transition-state theory on HSE06-D3(BJ)//r2SCAN+rVV10 run on a-SiO2 slab with 4.1 surface OH per nm², reaction Ru(tmm)(CO)3 → Ru(tmm)(CO)2* + CO (Ru(tmm)(CO)3 = tricarbonyl(trimethylenemethane)ruthenium) at a full inhibitor layer of HCOOH (bound by HCOOH + OH* → CHO2* + H2O; 4.1 per nm²), 10 Pa gas pressure, 1.45 nm² cell (remark: not checked against measurements; an unconfirmed saddle; one patch of a glass that a learned potential made; the separated products may be too high; the slab has a lower form; with estimated vibrations) finished: log10 of the net rate per site in s⁻¹, ignoring competing reactions (150 °C) = -17.2, log10 of the net rate per site in s⁻¹, ignoring competing reactions (250 °C) = -14.3, log10 of the net rate per site in s⁻¹, ignoring competing reactions (350 °C) = -12.2
transition-state theory on optB88-vdW//r2SCAN+rVV10 run on bare W(110), reaction MoCl5 → MoCl4* + Cl* at a full inhibitor layer of 2,2,6,6-tetramethyl-3,5-heptanedione (enol) (bound by Hthd → C11H19O2* + ½ H2; 1.3 per nm²), less one molecule per cell,, 1.48 nm² cell, gas at 10 Pa (remark: not checked against measurements; an unconfirmed saddle; other bonds change too; with estimated vibrations) finished: log10 of the net rate per site in s⁻¹, ignoring competing reactions (250 °C) = 4.1, log10 of the net rate per site in s⁻¹, ignoring competing reactions (400 °C) = 4.1, log10 of the net rate per site in s⁻¹, ignoring competing reactions (550 °C) = 4.0
transition-state theory on optB88-vdW//r2SCAN+rVV10 run on bare Ru(0001), reaction Ru(EtCp)2 → C14H17Ru* + H* (by C-H scission; Ru(EtCp)2 = bis(ethylcyclopentadienyl)ruthenium) at a full inhibitor layer of iodoethane (bound by EtI → C2H4* + I* + ½ H2; 2.5 per nm²), 1.57 nm² cell, gas at 10 Pa (remark: not checked against measurements; assumes that the H is carried off; the inhibitors move aside, over an unknown barrier; with estimated vibrations) finished: log10 of the net rate per site in s⁻¹, ignoring competing reactions (150 °C) = -4.0, log10 of the net rate per site in s⁻¹, ignoring competing reactions (250 °C) = -3.6, log10 of the net rate per site in s⁻¹, ignoring competing reactions (350 °C) = -3.2